Simulation summary

parallel bilayer MoSe2 on the sliding pathway with initial state AbA BcB and final state AbA CaC, stacking sequence read from the bottom up, capital letters denote anions
functional: r2SCAN+rVV10
a (constrained to the monolayer lattice constant aML): 3.302 Å
change in the vacuum-to-vacuum electric potential difference, top minus bottom: 96.3 mV
switchable 2D polarization (half the absolute change in out-of-plane dipole moment per unit area): 0.427 pC/m

gaseous CH3CH(CH3)NHCCH, 10 Pa in 100 Pa of N2
functional: unimolecular rate theory on ωB97M-V//PBE0-D3(BJ)
remark: this method missed its lab check on main-group rates; faster routes may be missing
log10 of the upper limit to the total single-step unimolecular decomposition rate in s⁻¹ at 100 °C: -19.8
log10 of the upper limit to the total single-step unimolecular decomposition rate in s⁻¹ at 200 °C: -11.4
log10 of the upper limit to the total single-step unimolecular decomposition rate in s⁻¹ at 300 °C: -6.0
log10 of the upper limit to the total single-step unimolecular decomposition rate in s⁻¹ at 400 °C: -2.1
temperature at which the upper bound on the total single-step unimolecular decomposition rate constant reaches 0.01 s⁻¹: 405 °C

B-Ta2O5, interstitial chromium, chemical potentials referenced to the elemental phases
functional: HSE06
remark: a lower state may be missing; a hybrid suits this metal reservoir poorly; not checked against measurements
formation energy with the Fermi level at midgap: -3.91 eV
defect charge state q (EF at midgap): 3 e
formation energy at the VBM for charge state +5: -12.85 eV
formation energy at the VBM for charge state +4: -12.23 eV
formation energy at the VBM for charge state +3: -11.05 eV
formation energy at the VBM for charge state +2: -6.82 eV

low-density amorphous InGaZnO4 (4.75 g/cm³), In atom (neighbours O at 1.99, 2.05, 2.09 and 2.11 Å; nearest metal In at 3.21 Å; 3.85 Å from the defect) at interstitial H (charge +1; as a hydroxyl; nearest metals Ga at 2.4 Å, In at 2.7 Å, Ga at 3.3 Å, Zn at 3.5 Å and Ga at 3.7 Å)
functional: LAK on r2SCAN geometries
remark: such values missed their lab check, which had only other elements; a learned potential made the glass
¹¹⁵In NMR quadrupolar coupling parameter C_Q: -311 MHz
quadrupolar asymmetry: 0.71

electron-induced heterolytic cleavage Hf(CF3)Cl3 → Hf(CF3)Cl2⁺ + Cl⁻ with isomerization of the cation in the gas phase
functional: ωB97M-V//ωB97X-D3(BJ)
remark: not checked against measurements
thermochemical reaction threshold ΔE(0 K): 7.42 eV

amorphous In-Ga oxide (In:Ga = 3:1), In atom (bonded to 6 O at 2.05 to 2.29 Å), defect-free, quenched sample 2
functional: r2SCAN
remark: such values missed their lab check, which had only other elements; a learned potential made the glass
¹¹⁵In NMR quadrupolar coupling parameter C_Q: -229 MHz
quadrupolar asymmetry: 0.24

an O vacancy in amorphous In-Ga oxide (In:Ga = 2:1), mean over sites
functional: HISS + transition-state theory with r2SCAN prefactors
remark: a learned potential made the glass; not checked against measurements
log₁₀ Γv (Γv in s⁻¹), minimum-barrier vacancy hop, charge +2, T = 100 °C: 4.6
log₁₀ Γv (Γv in s⁻¹), minimum-barrier vacancy hop, charge +2, T = 250 °C: 7.0
log₁₀ Γv (Γv in s⁻¹), minimum-barrier vacancy hop, charge +2, T = 400 °C: 8.2

diamond cubic Si, interstitial silver, charge state +1, free-carrier scattering neglected, defect concentration 1 × 10²⁰ cm⁻³
functional: r2SCAN + T-matrix and Boltzmann transport
remark: this method missed its lab check on dopants that give free carriers
mean phonon-defect scattering rate τ⁻¹ at a frequency of 1 THz: 0.80 ns⁻¹
mean phonon-defect scattering rate τ⁻¹ at a frequency of 1.5 THz: 13 ns⁻¹
mean phonon-defect scattering rate τ⁻¹ at a frequency of 2 THz: 720 ns⁻¹
mean phonon-defect scattering rate τ⁻¹ at a frequency of 3 THz: 42 ns⁻¹
mean phonon-defect scattering rate τ⁻¹ at a frequency of 4 THz: 76 ns⁻¹
mean phonon-defect scattering rate τ⁻¹ at a frequency of 6 THz: 120 ns⁻¹

splitting of CH3OH* into CH3* and OH* on the (110) face of molybdenum with preadsorbed fluorine at 10.7 × 10¹⁴ cm⁻², slab area 1.12 × 10⁻¹⁴ cm² per cell
functional: RPBE//rev-vdW-DF2
remark: the layer has a lower arrangement that the search missed; counts from the reactant's rearranged layer; the top may be too high, as its layer is in a higher form than the reactant's
activation energy of the reverse reaction from the separately adsorbed products: 2.59 eV
transition-state destabilization relative to the clean surface, both energies referenced to the gas (positive = less stable): 0.29 eV

the gas-phase reaction Si(CH3)3(N(CH3)2) + Si(OH)(OSiH3)3 → Si(OH)(CH3)3 + Si(OSiH3)3(N(CH3)2), second reactant: a molecular model of a lone silanol; surface modeled: silica
functional: r2SCAN-D4//ωB97X-D3(BJ)
remark: not checked against measurements; part of the path wasn't followed, so the barrier may be higher
ΔH‡(298 K) relative to separated reactants on the singlet surface: 68.4 kJ/mol

polar orthorhombic (Pca21) ZrO2 with Ba on 3.12% of the cation sites and compensating vacancies on 1.56% of the O sites, stress-free, one quasi-random Zr31BaO63 cell
functional: HSE06
average low-frequency dielectric constant at constant strain: 25.3
static dielectric constant along the long a axis at fixed strain: 21.7
static relative permittivity εr along the b axis at constant strain: 26.5
static dielectric constant along the polar c axis at fixed strain: 27.6

HN(CH3)2 adsorbed on N/Ti-terminated TiN(100)
functional: detailed balance with unit sticking on rev-vdW-DF2
remark: this method missed its lab check on binding energies
log10 of the desorption rate constant in s⁻¹ at 200 °C: 6.9
log10 of the desorption rate constant in s⁻¹ at 300 °C: 8.6
log10 of the desorption rate constant in s⁻¹ at 400 °C: 9.7